First-principles data

CH₃Cl(ads) → CH₃(ads) + Cl(ads) on RhAl(110) with mixed Al/Rh termination by harmonic transition-state theory on RPBE//rev-vdW-DF2 -> log10(k1/s⁻¹), forward step, T = 200 °C 6.0, log10(k1/s⁻¹), forward step, T = 300 °C 7.4, log10(k1/s⁻¹), forward step, T = 400 °C 8.3, log10 of the reverse rate constant in s⁻¹ at 300 °C, per site at unit coverages 0.5, log10 of the reactive sticking coefficient at 300 °C -8.9